DFT results

formula & symmetry & system & functional & remark & result \\
\hline
α-ditantalum carbide & - & structure optimized with r2SCAN & HSE06 + Boltzmann transport with a constant mean free path & the same calculation in r2SCAN missed its lab check & low-field ordinary Hall constant at 295 K for a field applied along the a direction (positive if hole-like) -13.7 ×10⁻¹⁰ m³/C; initial slope dρ_H/dB of the ordinary Hall resistivity at 295 K for B ∥ c (negative if electron-like) -11.0 ×10⁻¹⁰ m³/C; directionally averaged low-field Hall coefficient R$_{0}$ at T = 295 K -12.8 ×10⁻¹⁰ m³/C \\
Ti2Rh & I4/mmm & r2SCAN structure & LAK + Boltzmann transport with a constant mean free path & the same calculation in r2SCAN missed its lab check & low-field ordinary Hall constant at 295 K for a field applied along the a direction (positive if hole-like) -1.07 ×10⁻¹⁰ m³/C; initial slope dρ_H/dB of the ordinary Hall resistivity at 295 K for B ∥ c (negative if electron-like) 4.55 ×10⁻¹⁰ m³/C; directionally averaged low-field Hall coefficient R$_{0}$ at T = 295 K 0.805 ×10⁻¹⁰ m³/C \\
LiSr$_{2}$Ge$_{3}$ (lithium strontium germanide) & Fmmm, #69 & crystal structure from r²SCAN, cell edges a, b, c in order of increasing length & HSE06 + Boltzmann transport with a constant mean free path & the same calculation in r2SCAN missed its lab check; the mean Hall coefficient's sign depends on the scattering that is assumed; so anisotropic that a polycrystal's value can lie far from the mean & low-field ordinary Hall constant at 295 K for a field applied along the a direction (positive if hole-like) -16.0 ×10⁻¹⁰ m³/C; low-field Hall coefficient R$_{0}$ for H ∥ b at T = 295 K -32.0 ×10⁻¹⁰ m³/C; initial slope dρ_H/dB of the ordinary Hall resistivity at 295 K for B ∥ c (negative if electron-like) 35.3 ×10⁻¹⁰ m³/C; directionally averaged low-field Hall coefficient R$_{0}$ at T = 295 K -4.22 ×10⁻¹⁰ m³/C \\
intermetallic HfAu & P4/nmm, #129 & structure optimized with r2SCAN & HSE06 + Boltzmann transport with a constant mean free path & the same calculation in r2SCAN missed its lab check; a component's sign depends on the scattering that is assumed & low-field ordinary Hall constant at 295 K for a field applied along the a direction (positive if hole-like) 0.913 ×10⁻¹⁰ m³/C; initial slope dρ_H/dB of the ordinary Hall resistivity at 295 K for B ∥ c (negative if electron-like) 1.31 ×10⁻¹⁰ m³/C; directionally averaged low-field Hall coefficient R$_{0}$ at T = 295 K 1.05 ×10⁻¹⁰ m³/C \\
intermetallic YRhSn & P-62m, #189 & structure optimized with r2SCAN & r2SCAN + Boltzmann transport with a constant relaxation time & this method missed its lab check on Hall coefficients for a constant mean free path; a component's sign depends on the scattering that is assumed; so anisotropic that a polycrystal's value can lie far from the mean & low-field ordinary Hall constant at 295 K for a field applied along the a direction (positive if hole-like) 1.26 ×10⁻¹⁰ m³/C; initial slope dρ_H/dB of the ordinary Hall resistivity at 295 K for B ∥ c (negative if electron-like) 13.0 ×10⁻¹⁰ m³/C; directionally averaged low-field Hall coefficient R$_{0}$ at T = 295 K 5.18 ×10⁻¹⁰ m³/C \\
Nb$_{4}$NiSi (niobium nickel silicide) & P4/mcc, #124 & structure optimized with r2SCAN & LAK + Boltzmann transport with a constant relaxation time & the same calculation in r2SCAN missed its lab check on Hall coefficients for a constant mean free path; so anisotropic that a polycrystal's value can lie far from the mean & low-field ordinary Hall constant at 295 K for a field applied along the a direction (positive if hole-like) 2.90 ×10⁻¹⁰ m³/C; initial slope dρ_H/dB of the ordinary Hall resistivity at 295 K for B ∥ c (negative if electron-like) 0.152 ×10⁻¹⁰ m³/C; directionally averaged low-field Hall coefficient R$_{0}$ at T = 295 K 1.99 ×10⁻¹⁰ m³/C \\
CaAl$_{2}$Si$_{2}$ (calcium aluminum silicide) & P-3m1, #164 & structure optimized with r2SCAN & PBEsol + Boltzmann transport with a constant mean free path & the same calculation in r2SCAN missed its lab check; a component's sign depends on the scattering that is assumed; may not be converged; so anisotropic that a polycrystal's value can lie far from the mean & low-field ordinary Hall constant at 295 K for a field applied along the a direction (positive if hole-like) 7.62 ×10⁻¹⁰ m³/C; initial slope dρ_H/dB of the ordinary Hall resistivity at 295 K for B ∥ c (negative if electron-like) -12.5 ×10⁻¹⁰ m³/C; directionally averaged low-field Hall coefficient R$_{0}$ at T = 295 K 0.931 ×10⁻¹⁰ m³/C \\
La4B2CI5 & C2/m & r2SCAN structure, axes b < c < a & HSE06 + Boltzmann transport with a constant relaxation time & the same calculation in r2SCAN missed its lab check on Hall coefficients for a constant mean free path; without dispersion, so weakly bound layers or chains may lie too far apart; a component's sign depends on the scattering that is assumed; so anisotropic that a polycrystal's value can lie far from the mean; numerically unsure, as it hardly conducts in one direction & directionally averaged low-field Hall coefficient R$_{0}$ at T = 295 K -198 ×10⁻¹⁰ m³/C \\
LuSi (lutetium monosilicide) & Cmcm, #63 & geometry optimized at the r²SCAN level, axis convention c < a < b & HSE06 + Boltzmann transport with a constant mean free path & the same calculation in r2SCAN missed its lab check; so anisotropic that a polycrystal's value can lie far from the mean & low-field ordinary Hall constant at 295 K for a field applied along the a direction (positive if hole-like) 0.197 ×10⁻¹⁰ m³/C; low-field Hall coefficient R$_{0}$ for H ∥ b at T = 295 K 0.471 ×10⁻¹⁰ m³/C; initial slope dρ_H/dB of the ordinary Hall resistivity at 295 K for B ∥ c (negative if electron-like) 0.782 ×10⁻¹⁰ m³/C; directionally averaged low-field Hall coefficient R$_{0}$ at T = 295 K 0.483 ×10⁻¹⁰ m³/C \\
intermetallic YCd$_{3}$ & Cmcm, #63 & geometry optimized at the r²SCAN level, axis convention c < a < b & HSE06 + Boltzmann transport with a constant relaxation time & the same calculation in r2SCAN missed its lab check on Hall coefficients for a constant mean free path; the mean Hall coefficient's sign depends on the scattering that is assumed & low-field ordinary Hall constant at 295 K for a field applied along the a direction (positive if hole-like) -1.38 ×10⁻¹⁰ m³/C; low-field Hall coefficient R$_{0}$ for H ∥ b at T = 295 K -1.30 ×10⁻¹⁰ m³/C; initial slope dρ_H/dB of the ordinary Hall resistivity at 295 K for B ∥ c (negative if electron-like) 0.653 ×10⁻¹⁰ m³/C; directionally averaged low-field Hall coefficient R$_{0}$ at T = 295 K -0.676 ×10⁻¹⁰ m³/C \\
ε-titanium(II) hydride & I4/mmm, #139 & structure optimized with r2SCAN & PBEsol + Boltzmann transport with a constant relaxation time & the same calculation in r2SCAN missed its lab check on Hall coefficients for a constant mean free path & low-field ordinary Hall constant at 295 K for a field applied along the a direction (positive if hole-like) -1.87 ×10⁻¹⁰ m³/C; initial slope dρ_H/dB of the ordinary Hall resistivity at 295 K for B ∥ c (negative if electron-like) -5.60 ×10⁻¹⁰ m³/C; directionally averaged low-field Hall coefficient R$_{0}$ at T = 295 K -3.12 ×10⁻¹⁰ m³/C \\
LuPd3 & Pm-3m & r2SCAN structure & PBEsol + Boltzmann transport with a constant relaxation time & the same calculation in r2SCAN missed its lab check on Hall coefficients for a constant mean free path & weak-field ordinary Hall coefficient at 295 K 1.44 ×10⁻¹⁰ m³/C \\